{"formula": "FeRh2Te4", "sg": "P-1", "xc": "PBEsol", "volume [Å³/atom]": 21}
{"formula": "pyrochlore bismuth iridate", "xc": "HLE17", "density of states within about 0.4 eV of the Fermi level [states/eV per atom]": 0.371}
{"formula": "SrAu₂GeO₄", "sg": "I222", "case": "-3% [010] uniaxial strain", "xc": "revPBE0", "theoretical smallest direct gap [eV]": 2.771}
{"formula": "PaAsTe", "sg": "P4/nmm", "xc": "SevenNet-l3i5 (machine-learned potential)", "lowest optical phonon at the zone centre (negative if imaginary) [cm⁻¹]": 46.60}
{"formula": "PdAuIn3", "sg": "P2/m", "xc": "r²SCAN", "volume [Å³/atom]": 21}
{"formula": "triclinic CuWO4", "sg": "P-1", "observed": "band gap 2.3 eV", "xc": "BLYP", "remark": "doubtful: the run may have ended in a false, metastable or unconverged electronic or spin state", "theoretical band gap [eV]": 0.0}
{"formula": "Pb₃Sn₂HgTe₆", "sg": "C2/m", "xc": "PET-MAD-S 1.6 (machine-learned potential)", "shear modulus (Hill average) [GPa]": 17.55, "Young's modulus (Hill average) [GPa]": 45.80, "Poisson's ratio (Hill average)": 0.305, "longitudinal speed of sound in a polycrystal [km/s]": 2.867, "transverse speed of sound in a polycrystal [km/s]": 1.518, "elastic Debye temperature [K]": 157.2}
{"formula": "In2TiF6", "sg": "P-3m1", "case": "+0.8% uniaxial strain along [1-100]", "xc": "PBEsol", "theoretical smallest direct gap [eV]": 2.619}
{"formula": "aluminum telluride (Al₂Te₃)", "sg": "I4₁md", "observed": "Al2Te3 (phase not stated): formation enthalpy -76.2 kcal/mol (298 K, calorimetry)", "xc": "PBEsol", "formation energy [eV/atom]": -0.4}
{"formula": "Cs2CdSnTeSe3", "sg": "Cm", "case": "on the lattice of Cs2ZnSnTeSe3", "xc": "HSE06", "mean distance to the nearest neighbour [Å]": 2.839, "mean distance from the Cd site to its 4 nearest neighbours [Å]": 2.741}
{"formula": "Mn₃Co₄Al", "sg": "Cmmm", "case": "Cmmm atomic arrangement with 42% mixed pairs", "xc": "BEEF-vdW", "net magnetic moment [μB/atom]": 1.5}
{"formula": "CoCu₃", "sg": "Cmcm", "case": "↑↑↓↓ spin order", "xc": "HSE06", "theoretical band gap [eV]": 0.0}
{"formula": "vacancy-ordered double perovskite cesium hexabromoplatinate", "xc": "PBEsol+U", "volume [Å³/atom]": 33}
{"formula": "ordered In₀.₇₅Al₀.₂₅B₂", "sg": "P6/mmm", "xc": "SG4", "volume [Å³/atom]": 11}
{"formula": "BaSr3Cd4Bi4S2", "sg": "Amm2", "xc": "r²SCAN", "volume [Å³/atom]": 32}
{"formula": "BeAl₂P₂", "sg": "P6₃/mmc", "xc": "MACE-MPA-0 (machine-learned potential)", "volume [Å³/atom]": 17}